*CHNH₂ → *CNH₂ + *H on RuAl(100) (Al-terminated); optB88-vdW//rev-vdW-DF2 (remark: not checked against measurements); reaction energy relative to isolated adsorbed species, without coadsorbate interactions: 0.48 eV
CCCHO(ads) → HCO(ads) + C2(ads) on Mo(111); RPBE//rev-vdW-DF2 (remark: not checked against measurements); reaction energy relative to isolated adsorbed species, without coadsorbate interactions: -0.03 eV
CF₃C(O)₂CHC(CF₃)O(ads) → CHC(CF₃)O(ads) + CF₃C(O)O(ads) on Ir(111); optB88-vdW//rev-vdW-DF2 (remark: not checked against measurements); reaction energy relative to isolated adsorbed species, without coadsorbate interactions: -0.85 eV
reaction Si2H6* → 2 SiH3* on Si-terminated C54-TiSi2(111) precovered with 3.7 N(CH3)2 per nm², in-plane cell area 1.36 nm²; RPBE//rev-vdW-DF2 (remark: not checked against measurements; an adsorbed state may be short-lived; it may split as it lands); reaction energy relative to isolated adsorbed species, without coadsorbate interactions: 0.97 eV
N₂H₄* + Cl* → NH₂NH* + HCl* on Rh(111) predosed to 6.0 Cl per nm², in-plane cell area 1.01 nm²; r2SCAN+rVV10//rev-vdW-DF2 (remark: not checked against measurements; the slab's lower magnetic state isn't used); reaction energy relative to isolated adsorbed species, without coadsorbate interactions: 0.97 eV
clean Ge(001)-(2×1) surface, reaction BH3(g) → BH2* + H* (dissociative adsorption) at the two atoms of one dimer (bare Ge and bare Ge), A = 2.56 nm² per surface cell; HSE06-D3(BJ)//r2SCAN+rVV10 (remark: not checked against measurements; other bonds change too); reaction energy ΔE, separated reactants → product: -1.48 eV
clean TiN(100), reaction RuO4 → RuO3* + O* at a full inhibitor layer of pyrrole (bound by pyrrole → C4H4N* + ½ H2; 3.9 per nm²), less one molecule per cell,, A = 1.78 nm² per cell; rev-vdW-DF2//r2SCAN+rVV10 (remark: not checked against measurements; other bonds change too; the inhibitors move aside, over an unknown barrier); adsorbed-product state energy with respect to the isolated reactants: -6.49 eV
hydrogen-free a-SiOC containing 9 at.% carbon (Si₄₂C₁₀O₆₄ cell), reaction Si-C + NH3 → Si-NH2 + H-C of one molecule with one Si-C bond, at one 1.96 Å bond picked for a low product, with the attacked Si bonded to 3 O and 1 C, and the leaving C to 4 Si at angles of 105°, 106° and 127° to the bond; r2SCAN on r2SCAN+rVV10 geometries (remark: the same calculation in r2SCAN+rVV10 missed its lab check on reaction energies; the glass is a bond-switching model); E(product) − E(empty glass) − E(free molecule): -1.82 eV
otherwise adsorbate-free Si(001)-(2×1), reaction PH* → P* + H* (decomposition of an adsorbed fragment; the group's H moves to a surface Si atom that is bonded to its site) bridging neighbouring atoms of two dimers in one row (Si and Si), A = 2.36 nm² per surface cell; r2SCAN+rVV10 (remark: not checked against measurements; the surface rearranged as it relaxed); ΔE_r (product at best site found): -1.30 eV
reaction Ni(tmeda)Cl2* + Al(N(CH3)2)2* → Ni(tmeda)Cl* + Al(N(CH3)2)2Cl* on Al/Ni-terminated NiAl(110), tmeda: tetramethylethylenediamine; RPBE//rev-vdW-DF2 (remark: this method puts whole depositions too far uphill); reaction energy relative to isolated adsorbed species, without coadsorbate interactions: -1.33 eV
CH₃N(CH₂)CH₂CN(CH₃)CH₃* + O* -> CH₃N(CH)CH₂CN(CH₃)CH₃* + OH* on Ni (111); rev-vdW-DF2 (remark: not checked against measurements); reaction energy relative to isolated adsorbed species, without coadsorbate interactions: 0.27 eV
*HCO → *CO + *H on Al₃Ti(110) (Al-terminated); r2SCAN+rVV10//rev-vdW-DF2 (remark: not checked against measurements); reaction energy relative to isolated adsorbed species, without coadsorbate interactions: 0.05 eV
the reaction AlH2(N(CH3)3)* → AlH2* + N(CH3)3* on Al/Sc-terminated Al3Sc(111); rev-vdW-DF2 (remark: this method puts whole depositions too far uphill); reaction energy relative to isolated adsorbed species, without coadsorbate interactions: 0.05 eV
the reaction SiHCl3* → SiHCl2* + Cl* on Ni-terminated δ-Ni2Si(100) (axes b < a < c); optB88-vdW//rev-vdW-DF2 (remark: not checked against measurements); reaction energy relative to isolated adsorbed species, without coadsorbate interactions: -0.53 eV
clean Ge(001)-(2×1) surface, reaction B (second layer) + Ge (top layer) → B (top layer) + Ge (second layer) (direct exchange between the top two layers; the two bonded atoms swap places directly, with no adatom or vacancy to help), A = 2.56 nm² per surface cell; RPBE//r2SCAN+rVV10 (remark: not checked against measurements; a bare dimer is flat rather than buckled in some state); reaction energy, E(products) − E(reactants): 0.33 eV; ΔE_r (product at best site found): 0.18 eV
the reaction MoOCl4* + SiI3* → MoOCl3* + SiClI3* on Si-terminated Mo3Si(110); rev-vdW-DF2 (remark: this method puts whole depositions too far uphill); reaction energy relative to isolated adsorbed species, without coadsorbate interactions: -0.23 eV
N₂H₄* + O* → NH₂NH* + OH* on Ru(0001) predosed to 5.9 O per nm², in-plane cell area 1.02 nm²; RPBE//rev-vdW-DF2 (remark: not checked against measurements); reaction energy relative to isolated adsorbed species, without coadsorbate interactions: 0.02 eV
amorphous Al2O3 with 7.2 OH per nm², reaction O-H* + MoOF4 → O-MoOF3* + HF at a full inhibitor layer of aniline (bound by aniline + OH* → C6H6N* + H2O; 4.5 per nm²), 1.11 nm² cell; optB88-vdW//r2SCAN+rVV10 (remark: not checked against measurements; includes a rearrangement of the surface; one patch of a glass that a learned potential made; other bonds change too; the slab has a lower form); energy of the separated products relative to the separated reactants: -0.17 eV
the reaction Ta(CH3)2Cl2* → Ta(CH3)2Cl* + Cl* on Si-terminated TaSi2(10-12); r2SCAN+rVV10//rev-vdW-DF2 (remark: this method puts whole depositions too far uphill; the surface itself rearranges); reaction energy relative to isolated adsorbed species, without coadsorbate interactions: -0.76 eV
the reaction SiOC(CH3)(CHC(CH3)(O))* → acac* + Si* on Cu(111), acac: acetylacetonate; RPBE//rev-vdW-DF2 (remark: not checked against measurements); reaction energy relative to isolated adsorbed species, without coadsorbate interactions: 0.93 eV
methylated a-SiO₂ representing SiOCH, with surface densities of 2.8 nm⁻² for Si-CH₃ and 1.4 nm⁻² for OH, reaction O-H* + Si(OH)(OtBu)3 → O-Si(OtBu)3* + H2O (Si(OH)(OtBu)3 = tris(tert-butoxy)(hydroxy)silane), A = 1.45 nm² per cell; optB88-vdW//r2SCAN+rVV10 (remark: not checked against measurements; one patch of a glass that a learned potential made; the slab may have a lower form); adsorbed-product state energy with respect to the isolated reactants: -1.34 eV; energy of the separated products relative to the separated reactants: -0.98 eV; by-product desorption energy: 0.36 eV
reaction Ni(CH2CHCH2)(Cp)* → Ni(Cp)* + CH2CHCH2* on Si-terminated NiSi2(111); optB88-vdW//rev-vdW-DF2 (remark: this method puts whole depositions too far uphill); reaction energy relative to isolated adsorbed species, without coadsorbate interactions: -1.19 eV
SiOCN (amorphous, 11 at% H, model formula Si₄₀O₄₀N₁₈C₁₀H₁₄), reaction Si-O + HF → Si-F + H-O of one molecule with one Si-O bond, scissile bond 1.64 Å, one site picked for low product energy, Si reaction center bound to 3 O and 1 C, departing O bound to 2 Si at 144° from the scissile bond; r2SCAN+rVV10 (remark: this method missed its lab check on reaction energies; the glass is a bond-switching model); E(product) − E(empty glass) − E(free molecule): -1.44 eV
decomposition of adsorbed SiH₂OC(CH₃)(CHC(CH₃)(O)) to adsorbed acetylacetonate and adsorbed SiH₂ on the silicon-terminated (011) face of RhSi in the MnP structure (indexed with b < a < c), acac: acetylacetonate; rev-vdW-DF2 (remark: not checked against measurements); reaction energy relative to isolated adsorbed species, without coadsorbate interactions: 0.74 eV